Computed values

[WC] Cs2PdH6 [Fm-3m]: Poisson's ratio (Voigt–Reuss–Hill average) = 0.308, longitudinal wave velocity of the polycrystalline aggregate = 2.428 km s⁻¹, speed of sound (shear waves, polycrystal) = 1.278 km s⁻¹, θD^el = 158.2 K
[GGA-PBEsol] Pt2Pd5 [C2/m]: density of electronic states g(E) within roughly 0.2 eV on either side of the Fermi level = 1.944 states/eV per atom
[BEEF-vdW] V2MoSn [Ama2], +1.5% biaxial strain in the (010) plane (remark: doubtful: the average over energy may be far from the value at the Fermi level itself, and can even change the other way): density of electronic states g(E) within roughly 0.2 eV on either side of the Fermi level = 0.681 states/eV per atom
[WC] Cs2CuAuCl6 [I4/mmm]: lowest zone-center optical phonon frequency (negative if imaginary) = 52.45 cm⁻¹
[GGA-PBEsol] Fe2MnNi4 [Imm2] (remark: doubtful): ΔEf = -0.02 eV atom⁻¹
[mBJ] Pb3ZrTiSnO9 [Cm], -1.5% biaxial strain in the (010) plane, other dimensions held: direction-averaged hole mass mh (harmonic mean) = 0.768 mₑ
[GGA-PBEsol] Sr2Sc2O5 [P4/mmm], -1% uniaxial strain along [100] (remark: doubtful): direction-averaged hole mass mh (harmonic mean) = 1.133 mₑ
[GGA-PBEsol] MnIrCoSn [F-43m], +2% uniaxial strain along [110], other dimensions held: net magnetization = 1.25 μB per atom